clean (100) surface of TiN, reaction [C6H5N]H* + Mn(iPr-amd)2 → [C6H5N]Mn(iPr-amd)* + HiPr-amd (Mn(iPr-amd)2 = bis(N,N'-diisopropylacetamidinato)manganese) at a full inhibitor layer of aniline (bound by aniline → C6H6N* + ½ H2; 4.5 per nm²), less one molecule per cell,, supercell area of 1.78 nm² by r2SCAN+rVV10 (remark: an unconfirmed saddle) → shorter of the two reacting H-N distances at the TS 1.30 Å, longer of the two reacting H-N distances at the TS 1.31 Å, reacting manganese–nitrogen distance at the transition state, shortest of 3 2.10 Å, d(Mn–N)_TS, longest of 3 reacting pairs 2.29 Å
methyl-terminated amorphous SiO2 with residual OH (2.8 Si-CH3 and 1.4 OH per nm²), a model of SiOCH, (1,3-cyclohexadiene)(methylcyclopentadienyl)iridium adsorbed on a full inhibitor layer of (dimethylamino)trimethylsilane (bound by SiMe3(NMe2) + H* → SiC3H9* + C2H7N; 0.7 per nm²), 1.45 nm² periodic slab, gas held at 10 Pa by transition-state theory on optB88-vdW//r2SCAN+rVV10 (remark: not checked against measurements; one patch of a glass that a learned potential made; the slab may have a lower form; with estimated vibrations) → log10(equilibrium coverage) of the molecularly adsorbed species at 250 °C, as a fraction of sites and with reactions neglected -6.7